- Si3H8* → SiH3SiH2SiH2* + H* on Si-terminated C54-TiSi2(111) with preadsorbed N(CH3)2 at 3.7 nm⁻², surface cell area 1.36 nm²: rev-vdW-DF2 (remark: the surface itself rearranges; the layer rearranges into a higher form than its reference, and a lower one may exist) stretched Si-H bond length in the TS geometry (bond breaking) 1.94 Å, imaginary frequency of the transition state (magnitude, rigid slab) 639 1/cm, net Bader charge of the adsorbate at the transition state -0.98 e, ZPE difference between transition state and initial state -0.12 eV
- CHCHCHCHCH* formation from adsorbed cyclopentadienyl on Ir(100): rev-vdW-DF2 (remark: this method missed its lab check) Ea from the adsorbed reactant 0.94 eV
- gas-phase dissociative ionization e⁻ + SiMe2(SMe) → SiMe2 + SMe⁺ (rearranged) + 2 e⁻: PBE0-D3(BJ)//ωB97X-D3(BJ) (remark: not checked against measurements) thermochemical onset at 0 K 10.87 eV
- Mo(CO)6/GaN(10-10), clean surface, undissociated, 1.01 molecules/nm²: HSE06-D3//r2SCAN+rVV10 (remark: not checked against measurements) Ead (negative values indicate attraction to the surface) -2.25 eV
- NiCl2(10-14) facet, ligand transfer Cl* + Sn(acac)2 → acac* + SnCl(acac), which hands acac to a top Ni atom (originally bonded to 5 Cl), 1.44 nm² surface cell: r2SCAN+rVV10 ZPE correction to the reaction energy (separated reactants → separated products) 0.00 eV
- interstitial C near the interface of nitrided SiO2 on the polar faces of 4H-SiC, 0.6 Å into the amorphous SiO2 from interface 2, the C face, (000-1), of 4H-SiC against nitrided SiO2, bonded to 1 C + 3 Si at charge +2, bonded to 1 C + 2 Si at charge -4: hybrid DFT (HSE06) (remark: one site in one model; one charge is only metastable; includes a wider rearrangement of the stack; its rebonding leaves an atom further out short of a bond; the defect moves or rebonds away from this site; not converged with the cell's size; this method missed its lab check) fixed-geometry -2 → -3 level above the valence-band edge of 4H-SiC 3.81 eV, relaxation energy after the vertical transition from charge -2 to -3 0.53 eV, fixed-geometry -3 → -2 level above the valence-band edge of 4H-SiC 2.82 eV, relaxation energy after the vertical transition from charge -3 to -2 0.46 eV, ΔQ (-2/-3) 1.9 amu^½ Å
- (0001)-oriented β-Si3N4 with 6.0 NH2 and 6.0 NH surface species per nm², band of the rock of NH2 bonded to Si (mixed with the Si-N stretch of NH2 bonded to Si; motion of the slab's own bonds; the lower in wavenumber of 2 such; one mode per cell) at the reacting site after the step N-H* + HfBr4 → N-HfBr3* + HBr, cell area 1.5 nm²: DFT-PBEsol (remark: not checked against measurements; the product may have lower forms; less sure, as it couples to atoms that were held) IR intensity per cell with the field normal to the surface 4.2 km/mol
- H interstitial defect in the vicinity of the orthorhombic HfO2(100)/a-SiO2 interface, at a depth of 6.1 Å inside orthorhombic HfO2 measured from interface 2, with 1 O bond(s) in the +1 charge state and 2 Hf bond(s) in the -1 charge state: hybrid DFT (HSE06) (remark: one site in one model; a metastable level; the H stays a proton, with its electrons on the stack's own atoms; this method missed its lab check; includes rebonding) Franck–Condon level for the 0 → -1 charge change, measured up from the VBM of orthorhombic HfO2 6.00 eV, relaxation energy after the vertical transition from charge 0 to -1 3.61 eV, Franck–Condon level for the -1 → 0 charge change, measured up from the VBM of orthorhombic HfO2 0.55 eV, relaxation energy after the vertical transition from charge -1 to 0 1.84 eV, ΔQ (0/-1) 8.3 amu^½ Å